Simulation summary

Crystal & Case & Theory & Remark & Result \\
\hline
a-HfO2 with a surface OH coverage of 6.7 per nm² & reaction [C2H3O2]* + Hf(MeCp)2Me2 → Me* + [C2H3O2]Hf(MeCp)2Me* (Hf(MeCp)2Me2 = dimethylbis(methylcyclopentadienyl)hafnium) at a full inhibitor layer of acetic acid (bound by AcOH + OH* → C2H3O2* + H2O; 6.7 per nm²), slab cell with a surface area of 1.19 nm² & rev-vdW-DF2//r2SCAN+rVV10 & not checked against measurements; from a constrained structure, not a true saddle; one patch of a glass that a learned potential made & ETS relative to the separated reactants 1.39 eV; activation barrier relative to the adsorbed state 2.12 eV \\
amorphous Si3N4 with 4.3 NH2 and 4.3 NH per nm², carrying the product of N-H* + RuCp2 → N-Ru(C5H5)* + CpH & H2 adsorbed, slab cell with a surface area of 1.16 nm² & r2SCAN+rVV10 & one patch of a glass that a learned potential made; the reference surface relaxed to a lower form; the slab has a lower form & minimum H(molecule)–Ru(surface) distance 2.99 angstrom; Bader net charge of the adsorbate -0.02 e \\
the gas-phase reaction Zn(CH2Ph)Cl → ZnCl + CH2Ph & - & a collision-limit estimate on ωB97M-V//PBE0-D3(BJ) & not checked against measurements & log10(k∞,max/s⁻¹) at 200 °C -10.0; log10(k∞,max/s⁻¹) at 300 °C -5.0; log10(k∞,max/s⁻¹) at 400 °C -1.5 \\
adsorbed CH3OH on Rh(111) & - & r2SCAN+rVV10//rev-vdW-DF2 & the same calculation in rev-vdW-DF2 missed its lab check; the slab's lower magnetic state isn't used & adsorption energy (negative values indicate binding) -0.82 eV; E_f [CH4(g)/H2O(g)/H2(g) reference] 0.45 eV \\